Relaxed structures from a DFT study of Sb on P's site at the In core of the 90° Shockley partial in InP (F-43m)

They can include metastable forms and reference structures, such as a clean host or a free molecule. Learned potentials proposed many of the starting structures, and made any amorphous part.

The defect in the dipole's cell (In288P287Sb), relaxed in r2SCAN:
576
Lattice="20.4103 -20.5032 0.021 22.9027 20.5032 -0.0398 0 0 16.707" pbc="T T T"
P 11.417 -10.678 0.021
P 21.14 -7.262 0.002
P 28.302 -7.263 0.002
In 8.951 -6.369 0.01
In 23.548 -6.397 0
In 30.701 -6.432 0.024
P 30.783 -3.865 0.01
P 37.69 -3.933 -0.001
P 23.705 -3.836 -0.005
In 3.953 -2.976 0.006
P 19.38 -0.447 -0.006
In 1.103 0.427 0
In 8.159 0.429 0.016
P 36.876 2.933 -0.008
P 22.078 2.994 -0.01
In 17.372 3.898 -0.004
In 24.492 3.868 -0.013
P 17.439 6.442 0.005
P 24.6 6.423 -0.006
P 31.882 6.357 0.039
In 34.306 7.245 -0.009
In 19.83 7.281 -0.004
In 27.019 7.268 0
P 12.645 9.79 -0.013
P 19.84 9.832 0.004
P 27.05 9.828 -0.007
In 15.039 10.623 0.033
In 22.234 10.693 -0.01
In 29.468 10.686 0.006
P 29.437 13.248 -0.016
P 22.18 13.25 -0.015
In 17.389 14.022 -0.003
In 24.584 14.105 -0.022
In 19.634 17.491 -0.032
P 3.528 -0.438 0.063
In 31.867 3.779 0.113
P 15.004 13.172 0.089
In 14.547 0.588 0.205
In 33.184 -3.089 0.289
P 33.932 -0.618 0.903
In 12.052 0.577 1.473
P 36.004 -0.631 1.742
Sb 12.772 -3.688 1.896
In 12.672 -6.468 2.028
P 30.055 -0.498 2.007
In 25.395 0.447 1.991
In 40.844 0.446 2.038
P 11.42 3.031 2.009
In 6.746 3.903 2.03
In 13.78 3.94 2.048
In 9.061 7.285 2.026
In 23.218 17.51 2.048
P 22.836 20.056 2.044
P 17.622 -17.51 2.088
In 20.032 -16.648 2.092
P 19.91 -14.095 2.091
P 27.077 -14.054 2.065
In 15.032 -13.275 2.097
In 22.316 -13.24 2.089
P 15.037 -10.698 2.092
P 22.284 -10.683 2.087
P 29.445 -10.677 2.076
In 31.856 -9.901 2.088
In 10.196 -9.795 2.115
In 17.463 -9.829 2.093
In 24.682 -9.819 2.088
P 31.843 -7.362 2.093
P 17.524 -7.261 2.099
P 24.72 -7.264 2.086
P 10.202 -7.219 2.103
In 19.95 -6.402 2.092
In 27.12 -6.42 2.085
P 27.231 -3.862 2.077
P 5.215 -3.812 2.105
P 20.116 -3.842 2.097
In 36.513 -3.145 2.102
In 22.537 -2.965 2.08
In 29.626 -3.039 2.095
In 7.636 -2.899 2.136
In 15.487 -2.868 2.069
P 15.952 -0.377 2.131
P 22.957 -0.425 2.059
In 4.779 0.434 2.128
In 18.323 0.455 2.116
P 4.385 2.979 2.068
P 18.521 3.006 2.085
P 25.711 2.994 2.063
In 35.544 3.719 2.079
In 28.163 3.823 2.073
In 20.912 3.866 2.084
P 35.507 6.314 2.068
P 21.01 6.42 2.087
P 28.238 6.388 2.082
P 13.837 6.474 2.082
In 30.67 7.228 2.132
In 16.242 7.26 2.094
In 23.409 7.286 2.085
P 16.243 9.806 2.116
P 23.437 9.844 2.082
P 30.689 9.805 2.096
In 18.633 10.659 2.094
In 25.847 10.702 2.081
P 18.583 13.212 2.094
P 25.81 13.262 2.071
In 20.968 14.084 2.076
In 28.226 14.131 2.075
P 20.832 16.639 2.057
In 34.223 -6.543 2.223
P 7.237 -0.363 2.244
P 33.034 2.883 2.251
P 34.165 -4.004 2.41
In 32.355 0.416 2.653
P 12.307 -0.388 3.89
In 28.835 0.43 4.039
In 37.082 0.425 3.991
P 26.452 -0.436 4.131
P 39.56 -0.441 4.054
In 1.13 0.434 4.148
P 14.922 2.981 4.123
P 36.847 2.967 4.149
P 7.869 3.109 4.137
In 39.288 3.834 4.129
In 10.26 3.944 4.103
P 10.252 6.486 4.116
P 24.43 16.648 4.14
In 19.634 17.523 4.132
P 21.224 -17.519 4.179
In 23.624 -16.658 4.181
P 16.276 -14.111 4.179
P 23.503 -14.105 4.177
In 18.696 -13.248 4.177
In 25.897 -13.248 4.171
P 11.42 -10.688 4.195
P 18.677 -10.689 4.177
P 25.851 -10.696 4.174
In 28.248 -9.87 4.168
In 13.844 -9.799 4.187
In 21.09 -9.831 4.175
P 21.143 -7.272 4.175
P 28.247 -7.328 4.175
P 13.878 -7.224 4.175
In 30.66 -6.594 4.188
In 16.321 -6.37 4.181
In 23.546 -6.4 4.173
In 9.028 -6.239 4.198
P 30.643 -4.07 4.167
P 37.7 -3.907 4.204
P 16.495 -3.806 4.224
P 23.696 -3.844 4.169
P 9.015 -3.628 4.224
In 3.929 -2.987 4.182
In 18.95 -2.965 4.2
In 26.098 -2.983 4.163
In 11.555 -2.832 4.227
P 3.533 -0.445 4.171
P 19.387 -0.43 4.243
In 14.713 0.408 4.207
In 21.811 0.441 4.182
P 29.359 2.949 4.184
P 22.095 2.992 4.167
In 17.311 3.834 4.166
In 24.51 3.861 4.156
P 31.878 6.349 4.244
P 17.407 6.393 4.182
P 24.617 6.422 4.166
In 34.309 7.231 4.165
In 12.65 7.288 4.169
In 19.802 7.251 4.174
In 27.035 7.283 4.167
P 12.639 9.828 4.175
P 19.827 9.806 4.178
P 27.077 9.851 4.165
In 15.048 10.611 4.212
In 22.221 10.677 4.171
In 29.499 10.734 4.176
P 22.172 13.234 4.163
P 29.504 13.315 4.159
In 17.391 14.04 4.188
In 24.573 14.094 4.157
In 31.851 3.771 4.334
P 15.024 13.151 4.265
In 8.357 0.591 4.383
In 32.928 -3.126 4.489
P 32.256 -0.636 5.129
In 10.838 0.63 5.672
P 30.179 -0.631 5.95
P 36.12 -0.504 6.136
In 40.815 0.43 6.144
In 29.587 -3.125 6.24
P 11.423 3.072 6.181
In 13.821 3.864 6.226
In 28.133 3.859 6.246
P 13.833 6.42 6.241
In 9.062 7.278 6.218
P 25.797 13.241 6.244
In 20.969 14.092 6.248
In 28.211 14.104 6.241
P 20.828 16.651 6.224
In 23.215 17.522 6.225
P 22.844 20.072 6.189
P 17.597 -17.521 6.26
In 20.015 -16.662 6.264
P 19.9 -14.105 6.268
P 27.078 -14.063 6.272
In 15.076 -13.236 6.272
In 22.308 -13.25 6.266
P 15.062 -10.675 6.268
P 22.276 -10.691 6.266
P 29.446 -10.678 6.259
In 31.851 -9.879 6.288
In 10.219 -9.766 6.28
In 17.483 -9.817 6.266
In 24.674 -9.827 6.258
P 17.536 -7.258 6.259
P 24.707 -7.273 6.263
P 31.843 -7.338 6.299
P 10.231 -7.178 6.281
In 19.96 -6.407 6.265
In 27.109 -6.448 6.265
In 12.671 -6.299 6.264
P 20.138 -3.853 6.275
P 27.195 -3.894 6.263
P 5.174 -3.848 6.269
P 12.749 -3.712 6.317
In 36.504 -3.052 6.275
In 22.552 -2.974 6.267
In 7.575 -2.921 6.28
In 15.259 -2.903 6.304
P 6.981 -0.428 6.314
P 22.968 -0.435 6.269
In 4.615 0.428 6.296
In 18.132 0.434 6.31
In 25.37 0.464 6.25
P 4.377 2.985 6.255
P 18.487 2.98 6.257
P 25.695 3.008 6.256
In 20.892 3.841 6.25
In 35.637 3.842 6.279
In 6.752 3.89 6.254
P 21 6.402 6.259
P 28.234 6.418 6.263
P 35.557 6.4 6.255
In 16.228 7.247 6.272
In 23.402 7.267 6.252
In 30.665 7.27 6.307
P 16.24 9.795 6.299
P 23.431 9.827 6.257
P 30.702 9.843 6.27
In 18.632 10.646 6.267
In 25.842 10.682 6.253
P 18.591 13.198 6.266
In 34.234 -6.533 6.368
P 15.67 -0.37 6.423
P 33.218 2.939 6.433
P 34.189 -3.989 6.486
In 33.843 0.464 6.824
P 10.566 -0.428 8.034
In 29.136 0.438 8.193
In 37.358 0.402 8.168
In 25.89 -13.198 8.343
P 25.871 -10.649 8.347
In 28.274 -9.817 8.343
P 13.897 -7.231 8.328
P 16.494 -3.842 8.348
In 26.113 -2.957 8.347
In 11.265 -2.896 8.284
P 19.371 -0.451 8.349
P 39.742 -0.457 8.277
P 26.652 -0.429 8.264
In 21.773 0.443 8.332
P 36.876 2.933 8.346
P 7.927 2.988 8.321
P 22.075 2.991 8.344
P 29.394 2.98 8.313
P 15.001 3.108 8.336
In 39.291 3.847 8.324
In 10.283 3.91 8.283
In 24.49 3.868 8.342
P 24.6 6.422 8.348
P 10.248 6.455 8.304
In 12.652 7.251 8.328
In 34.308 7.254 8.346
P 12.645 9.793 8.341
P 27.053 9.829 8.348
In 22.234 10.692 8.345
P 22.179 13.249 8.338
P 29.439 13.251 8.339
In 17.389 14.022 8.35
In 24.582 14.104 8.332
P 24.44 16.659 8.316
In 19.632 17.49 8.32
P 21.213 -17.521 8.354
In 23.609 -16.656 8.357
P 16.283 -14.1 8.364
P 23.507 -14.097 8.354
In 18.701 -13.239 8.36
P 11.418 -10.666 8.376
P 18.678 -10.679 8.359
In 13.846 -9.801 8.353
In 21.092 -9.824 8.357
P 21.142 -7.264 8.359
P 28.303 -7.262 8.354
In 8.95 -6.36 8.371
In 16.338 -6.395 8.351
In 23.55 -6.398 8.355
In 30.702 -6.432 8.376
P 30.785 -3.865 8.362
P 37.688 -3.933 8.352
P 8.844 -3.805 8.37
P 23.71 -3.837 8.357
In 3.945 -2.977 8.363
In 18.939 -2.985 8.354
P 3.52 -0.439 8.416
In 1.099 0.428 8.353
In 8.175 0.412 8.387
In 17.377 3.9 8.35
P 17.441 6.443 8.359
P 31.884 6.363 8.393
In 19.831 7.281 8.35
In 27.02 7.269 8.354
P 19.84 9.832 8.358
In 15.039 10.624 8.386
In 29.473 10.689 8.361
P 15.003 13.173 8.442
In 31.868 3.785 8.468
In 33.186 -3.089 8.642
In 14.544 0.595 8.552
P 33.933 -0.617 9.256
In 12.051 0.603 9.815
P 36.005 -0.631 10.095
P 12.762 -3.721 10.275
In 25.393 0.449 10.345
P 17.622 -17.513 10.44
In 20.032 -16.649 10.445
P 19.912 -14.096 10.444
P 27.076 -14.053 10.417
In 15.032 -13.268 10.45
In 22.318 -13.242 10.442
P 15.039 -10.69 10.445
P 22.288 -10.685 10.44
P 29.443 -10.67 10.43
In 31.856 -9.898 10.442
In 17.466 -9.824 10.447
In 24.686 -9.82 10.44
P 31.843 -7.36 10.447
P 24.724 -7.266 10.44
In 19.947 -6.404 10.446
In 27.123 -6.421 10.439
In 12.676 -6.299 10.383
P 27.238 -3.863 10.43
In 22.53 -2.966 10.435
In 29.631 -3.038 10.448
In 15.289 -2.926 10.414
P 30.057 -0.496 10.36
P 22.953 -0.425 10.414
In 40.841 0.444 10.39
P 4.384 2.98 10.42
P 11.421 3.047 10.366
P 18.508 2.982 10.438
P 25.711 2.995 10.417
In 35.545 3.722 10.433
In 28.165 3.828 10.427
In 6.745 3.903 10.379
In 13.785 3.943 10.401
In 20.9 3.854 10.438
P 35.508 6.318 10.421
P 21.005 6.411 10.44
P 28.245 6.395 10.436
P 13.838 6.477 10.436
In 9.056 7.293 10.381
In 16.244 7.261 10.448
In 23.404 7.281 10.439
P 23.436 9.84 10.436
P 30.706 9.825 10.45
In 18.633 10.659 10.447
In 25.846 10.699 10.435
P 18.581 13.211 10.448
P 25.808 13.26 10.425
In 20.966 14.083 10.429
In 28.223 14.13 10.43
P 20.826 16.638 10.41
In 23.21 17.51 10.4
P 22.832 20.055 10.396
In 10.216 -9.759 10.469
P 17.521 -7.257 10.453
P 10.232 -7.172 10.456
P 5.21 -3.814 10.458
P 20.106 -3.844 10.453
In 36.513 -3.144 10.456
In 7.635 -2.912 10.494
P 15.907 -0.439 10.474
In 4.77 0.434 10.48
In 18.281 0.425 10.464
In 30.678 7.244 10.486
P 16.243 9.807 10.47
In 34.224 -6.542 10.577
P 7.221 -0.374 10.599
P 33.035 2.886 10.605
P 34.165 -4.003 10.763
In 32.357 0.418 11.006
P 12.317 -0.413 12.202
In 37.082 0.424 12.345
In 11.645 -2.883 12.412
P 39.559 -0.441 12.409
In 28.836 0.431 12.391
P 21.222 -17.519 12.532
In 23.621 -16.658 12.533
P 16.28 -14.115 12.526
P 23.503 -14.104 12.531
In 18.698 -13.249 12.529
In 25.896 -13.246 12.523
P 11.422 -10.679 12.547
P 18.68 -10.69 12.528
P 25.851 -10.695 12.528
In 28.248 -9.869 12.525
In 13.837 -9.77 12.522
In 21.093 -9.833 12.527
P 21.145 -7.275 12.526
P 28.248 -7.327 12.53
P 13.864 -7.186 12.504
In 30.661 -6.593 12.542
In 16.314 -6.365 12.536
In 23.548 -6.402 12.524
In 9.027 -6.229 12.545
P 30.645 -4.07 12.521
P 16.436 -3.801 12.548
P 23.702 -3.847 12.515
P 9.057 -3.624 12.55
In 3.916 -2.988 12.528
In 18.904 -2.965 12.533
In 26.103 -2.983 12.513
P 3.524 -0.445 12.522
P 26.453 -0.436 12.483
In 1.123 0.434 12.5
In 21.796 0.438 12.532
P 14.922 2.973 12.474
P 22.089 2.989 12.52
P 29.36 2.95 12.537
P 36.848 2.967 12.501
P 7.866 3.117 12.489
In 17.311 3.829 12.517
In 39.289 3.831 12.48
In 24.505 3.859 12.509
In 10.256 3.957 12.456
P 17.407 6.388 12.535
P 24.617 6.421 12.519
P 10.25 6.496 12.469
In 19.801 7.248 12.527
In 34.311 7.238 12.517
In 12.65 7.29 12.522
In 27.035 7.283 12.52
P 12.638 9.83 12.528
P 19.825 9.804 12.531
P 27.08 9.852 12.518
In 22.219 10.675 12.524
In 29.501 10.736 12.528
P 22.17 13.232 12.517
P 29.507 13.318 12.511
In 17.391 14.04 12.542
In 24.571 14.092 12.51
P 24.42 16.646 12.491
In 19.632 17.523 12.487
P 37.699 -3.907 12.558
P 19.366 -0.433 12.592
In 14.714 0.401 12.55
P 31.88 6.354 12.597
In 15.048 10.612 12.566
P 15.024 13.152 12.619
In 8.345 0.597 12.718
In 31.852 3.775 12.687
In 32.93 -3.126 12.843
P 32.257 -0.636 13.482
In 10.833 0.622 13.972
P 30.179 -0.631 14.303
P 36.121 -0.504 14.49
In 40.815 0.43 14.499
P 11.425 3.061 14.517
P 22.844 20.072 14.545
P 17.597 -17.521 14.614
In 20.015 -16.662 14.619
P 19.9 -14.105 14.622
P 27.076 -14.057 14.625
In 22.308 -13.25 14.62
In 15.077 -13.24 14.613
P 15.064 -10.679 14.592
P 22.276 -10.692 14.621
P 29.446 -10.677 14.615
In 31.851 -9.879 14.643
In 10.218 -9.769 14.635
In 17.484 -9.817 14.613
In 24.674 -9.828 14.613
P 17.535 -7.258 14.608
P 24.707 -7.274 14.617
P 10.229 -7.181 14.628
In 19.96 -6.406 14.612
In 27.109 -6.448 14.619
In 12.668 -6.304 14.616
P 20.137 -3.852 14.592
P 27.195 -3.894 14.616
P 5.166 -3.848 14.605
P 12.734 -3.718 14.578
In 29.587 -3.125 14.593
In 36.505 -3.052 14.63
In 22.551 -2.974 14.605
In 7.565 -2.919 14.594
P 22.965 -0.435 14.615
In 4.61 0.429 14.643
In 25.368 0.464 14.599
P 4.373 2.986 14.607
P 18.484 2.977 14.611
P 25.694 3.008 14.607
In 20.889 3.84 14.605
In 35.637 3.841 14.631
In 6.745 3.897 14.604
In 13.82 3.861 14.574
In 28.132 3.858 14.598
P 13.833 6.417 14.592
P 20.998 6.4 14.613
P 28.234 6.417 14.616
P 35.557 6.399 14.605
In 16.228 7.245 14.624
In 9.062 7.279 14.575
In 23.401 7.266 14.605
P 23.43 9.826 14.609
P 30.7 9.841 14.624
In 18.632 10.646 14.619
In 25.841 10.682 14.605
P 18.59 13.197 14.62
P 25.797 13.24 14.596
In 20.969 14.092 14.602
In 28.211 14.103 14.593
P 20.828 16.651 14.579
In 23.215 17.522 14.58
P 31.843 -7.338 14.654
In 34.234 -6.533 14.722
In 15.248 -2.908 14.658
P 6.976 -0.425 14.652
In 18.125 0.431 14.667
In 30.664 7.268 14.661
P 16.24 9.794 14.651
P 34.189 -3.989 14.841
P 15.661 -0.373 14.775
P 33.218 2.938 14.786
In 33.844 0.463 15.178
P 10.551 -0.368 16.35
In 11.155 -2.838 16.449
In 29.134 0.436 16.545
In 37.359 0.401 16.523
P 39.743 -0.457 16.633
P 26.65 -0.43 16.614
In 10.289 3.893 16.627
P 21.213 -17.522 16.709
In 23.609 -16.656 16.712
P 16.28 -14.098 16.713
P 23.507 -14.097 16.709
In 18.699 -13.239 16.712
In 25.889 -13.198 16.699
P 18.675 -10.678 16.71
P 25.869 -10.649 16.703
In 13.855 -9.839 16.685
In 21.089 -9.823 16.709
In 28.274 -9.817 16.7
P 13.913 -7.28 16.652
In 16.343 -6.4 16.705
P 8.791 -3.812 16.692
P 16.544 -3.845 16.672
In 18.977 -2.986 16.685
In 26.109 -2.958 16.697
In 21.78 0.445 16.682
P 7.92 2.999 16.67
P 29.393 2.977 16.665
P 14.995 3.104 16.689
In 39.291 3.848 16.677
P 10.25 6.442 16.655
In 12.652 7.247 16.68
P 24.446 16.661 16.668
